Computed values

| compound | case | theory | remark | Bader charge on W in the ground state [e] | QTAIM charge of W in the presence of the core hole, including the hole's charge [e] | spread of the W 4f7/2 initial-state shifts across like atoms (highest minus lowest) [eV] |
|---|---|---|---|---|---|---|
| bare W(110) | surface W atom (bonded to 10 W, and to Cl and Hf of the adsorbate; 0.1 Å above the adsorbate-free surface's top heavy atom; one of 3 alike) beside the adsorbed product of the step HfCl4 → HfCl3* + Cl*, coverage 0.88 per nm² | r²SCAN on r²SCAN+rVV10 geometries | the product may have lower forms | 0.10 | -0.49 | 0.06 |